Computed values

Calculations on CsRbPtI6 (space group F-43m) with HSE06@PBE yield a calculated band gap of 1.20 eV.